rev-vdW-DF2 gives the band of the skeletal bend at C bonded to O and Ru (mixed with the skeletal bend at Ru bonded to six C and O; bend of OH bonded to Ru and Si; the 3rd highest in wavenumber of 3 such; one mode per cell) at the reacting site after the step Ru(chd)(CO)3 → Ru(chd)(CO)2* + CO (chd = 1,3-cyclohexadiene) on α-cristobalite SiO2(101) with a single-silanol density of 4.9 nm⁻² (A_cell = 1.6 nm²) (remark: not checked against measurements; the product may have lower forms; less sure, as it couples to atoms that were held) a surface-normal component of the infrared intensity per cell of 6.0 km/mol.